r²SCAN predicts that Co2Fe3Ni6Pd [Pmm2] has a theoretical electronic band gap of 0.00 eV.